Calculated properties

Formula & Space group & Case & lab value & Method & Remark & Bulk modulus [GPa] \\
\hline
hexagonal-diamond Ge & #194 & - & Ge (4-coordinated, Fd-3m): bulk modulus 75 GPa & GGA-PBEsol & - & 66 \\
alpha-MoSi$_2$ & - & - & bulk modulus 210 GPa & PET-OMAD-S (machine-learned potential) & - & 201 \\
B1 NbC & - & - & bulk modulus 296 GPa & AM05 & - & 323 \\
Na6Se2O8FCl & Fm-3m & - & - & SevenNet-l3i5 (machine-learned potential) & - & 37 \\
layered hexagonal AlN & #194 & relaxed from P63/mmc & AlN (wurtzite, P63mc): bulk modulus 210.1 GPa (Brillouin scattering) & PET-OMAD-S+D3(BJ) (machine-learned potential) & - & 218 \\
Ge3SSeTe & P3m1 & - & - & DFT-LDA & - & 52 \\
RbCdF3 & Pm-3m & on the lattice of RbMnF3 & unstrained RbCdF3 (perovskite (cubic), Pm-3m): bulk modulus 61.4 GPa (298 K, adiabatic, ultrasonic pulse) & SevenNet-0 (machine-learned potential) & - & 100 \\
Co2Ag3 & R-3m & - & - & MACE-MPA-0 (machine-learned potential) & - & 117 \\
AuAg$_3$ & #221 & with the lattice vectors of AuZn$_3$ & - & GGA-PBEsol & - & 267 \\
In$_2$AlAs$_2$Sb & #156 & - & - & SevenNet-0 (machine-learned potential) & - & 46 \\
PbSn3O8 & Cmmm & - & - & GGA-PBE & - & 154 \\
Pb$_3$HfTi$_2$O$_9$ & #6 & - & - & MACE-MPA-0 (machine-learned potential) & - & 59 \\
Bi4PO4I & C2/m & - & - & SevenNet-l3i5 (machine-learned potential) & - & 47 \\
wurtzite AlAs & #186 & - & AlAs (zincblende, F-43m): bulk modulus 77 GPa & GFN1-xTB (tight binding) & - & 67 \\
Mn$_3$Cu$_3$ZnAl$_5$ & #99 & - & - & PET-OMat-S (machine-learned potential) & - & 127 \\
ordered In$_{0.5}$Ga$_{0.5}$FeO$_3$ & #164 & - & - & MACE-MPA-0 (machine-learned potential) & - & 144 \\
Al$_2$CS & #160 & - & - & GGA-PBE & - & 88 \\
CuInSn$_2$O$_6$ & #146 & - & - & MACE-MPA-0 (machine-learned potential) & - & 112 \\
1T-SnS$_2$ & - & - & bulk modulus 27.9 GPa & DFT-LDA & - & 42 \\
Ga2PAs & P-4m2 & on the lattice of In2PAs & - & GGA-PBEsol & - & 21 \\
ordered HgS$_{0.2}$Se$_{0.8}$ & #119 & - & - & PET-OMAD-S (machine-learned potential) & - & 51 \\
ordered Sn$_{0.375}$Ge$_{0.375}$Si$_{0.25}$ & #25 & - & - & PET-OMAD-S (machine-learned potential) & - & 56 \\
GaAl$_2$B$_3$Sb$_6$ & #156 & - & - & MACE-MPA-0 (machine-learned potential) & - & 67 \\
Pb$_3$ZrTi$_2$O$_9$ & #25 & - & - & MACE-MPA-0 (machine-learned potential) & doubtful: it relaxed to a cell whose proportions differ from the given one's by over 8% & 67 \\